DFT results

an O vacancy in amorphous InGaZnO4, 168-atom sample no. 4 by HSE06 (relaxed in HSE06) (remark: a learned potential made the glass; not checked against measurements) → long-range migration barrier from the deepest site (charge +2) 1.52 eV
interstitial H near the interface of Si0.75Ge0.25 strained to Si(001), 6.8 Å into the Si from interface 1, bonded to 2 Si at charge +1, bonded to 1 Si at charge -1 by hybrid DFT (HSE06) (remark: one site in one model; this method missed its lab check; includes rebonding) → mass-weighted displacement ΔQ between the charge states (+1/-1) 4.8 amu^½ Å